Computed values

We ran PBE+D3 on a sheet of BiSbTe3 (+3% biaxial strain in its plane) (remark: doubtful) and found that its ionization potential is 4.50 eV.
We ran LDA on Bi$_5$Sb$_3$ in R3m, rhombohedral (at p = 3 GPa) and found that its average volume per atom is 30.3 Å^3/atom.
When MgZnSe2 in R-3m is calculated with r²SCAN (remark: doubtful), the m$_h$* (harmonic average over directions) is 0.572 m₀.
When CaFeO2 in P4/mmm is calculated with PW91+U, the calculated energy gap is 0.00 eV.
When TaNbCN in P3m1 is calculated with SevenNet-l3i5 (machine-learned potential), the average volume per atom is 11.4 Å^3/atom.
When ordered GaAs$_{0.8}$Sb$_{0.2}$ in Imm2, orthorhombic (+1.5% biaxial strain parallel to (010), zero out-of-plane strain) is calculated with GFN1-xTB (tight binding), the strain energy per atom is 4.452 meV per atom and the average in-plane stress (tensile positive) is 1.831 GPa.
We ran r²SCAN+D3(BJ) on AgBiF4 in R-3m (on the lattice of NaBiF4) and found that its electron effective mass m* is 0.78 m₀.
When PbWSe4 in P2/m is calculated with vdW-DF, the formation energy per atom is -0.25 eV/atom.